At the r2SCAN level, Ca3MgZn2N2P2 (Pm) shows an orientationally averaged effective hole mass (harmonic average) of 0.305 m_e and a median of the optical transition energies of 4.409 eV.
According to PBEsol, orthorhombic TaY$_3$O$_7$ (Cmcm, orthorhombic) (-1% equibiaxial strain in (010)) has an orientationally averaged effective hole mass (harmonic average) of 1.747 m_e, an E$_{strain}$ of 2.926 meV/atom and a half-trace of the in-plane stress tensor (compression negative) of -3.380 GPa.
According to PBEsol, rhombohedral AlCdSbSe (R3m, rhombohedral) has an orientationally averaged effective hole mass (harmonic average) of 0.151 m_e, an isotropic shear modulus μ (Hill approximation) of 22.07 GPa, an E$_{VRH}$ of 58.00 GPa, an elastic stiffness c11 of 85.61 GPa and an elastic stiffness c12 of 35.97 GPa.
At the optB88-vdW level, gamma-GaSe (R3m) shows an orientationally averaged effective hole mass (harmonic average) of 0.274 m_e. In the lab, GaSe (phase not stated) shows a hole mass of 0.5 m_e (density-of-states, approximate value, p-type, Hall constant).
At the PBEsol level, cubic Pb$_2$ZrCaO$_6$ (F$\bar{4}$3m, cubic) (remark: doubtful) shows an orientationally averaged effective hole mass (harmonic average) of 1.483 m_e.
At the rVV10 level, triclinic C$_{28}$H$_{26}$Ge$_2$ (P$\bar{1}$, triclinic) (remark: doubtful) shows an orientationally averaged effective hole mass (harmonic average) of 2.777 m_e.
According to MGGAC, β-tetrathiafulvalene (C$_6$H$_4$S$_4$) (pressurized to 1 GPa) has an orientationally averaged effective hole mass (harmonic average) of 2.107 m_e.
According to PBEsol, trigonal Zn$_5$Se$_4$Te (P3m1, trigonal) has an orientationally averaged effective hole mass (harmonic average) of 0.264 m_e.
According to PBEsol, tetragonal SnAl$_4$Sb$_2$Se (I$\bar{4}$2m, tetragonal) has an orientationally averaged effective hole mass (harmonic average) of 0.220 m_e, an isotropic shear modulus μ (Hill approximation) of 26.75 GPa, an E$_{VRH}$ of 68.46 GPa, an elastic stiffness c11 of 75.87 GPa and an elastic stiffness c12 of 41.06 GPa.
According to r²SCAN+D3(BJ), trigonal Mg$_2$SiS$_4$ (P$\bar{3}$m1, trigonal) (under uniaxial strain of -2% in the [11$\bar{2}$0] direction) has an orientationally averaged effective hole mass (harmonic average) of 1.202 m_e.
At the rev-vdW-DF2 level, trigonal MoCl$_6$ (P$\bar{3}$1m, trigonal) (remark: doubtful) shows an orientationally averaged effective hole mass (harmonic average) of 1.772 m_e.
According to r2SCAN, orthorhombic NbTaSc$_2$O$_8$ (Pnc2, orthorhombic) (pressurized to 16 GPa) (remark: doubtful) has an orientationally averaged effective hole mass (harmonic average) of 0.903 m_e.
According to r2SCAN, Ga2Al2B3As7 (R3m) has an orientationally averaged effective hole mass (harmonic average) of 0.236 m_e.
At the GFN1-xTB (tight binding) level, tetragonal B$_7$N$_4$P$_3$ (I$\bar{4}$m2, tetragonal) (under uniaxial strain of +2% in the [100] direction) shows an orientationally averaged effective hole mass (harmonic average) of 0.526 m_e, an E$_{strain}$ of 5.185 meV/atom and a uniaxial stress σ (positive in tension) of 9.842 GPa.
According to r2SCAN, tetragonal ZnNa$_2$GeTe$_4$ (I$\bar{4}$, tetragonal) has an orientationally averaged effective hole mass (harmonic average) of 0.430 m_e.
According to r²SCAN+D3(BJ), monoclinic C$_6$H$_{10}$O$_6$ (C2, monoclinic) (pressurized to 6 GPa) has an orientationally averaged effective hole mass (harmonic average) of 1.861 m_e.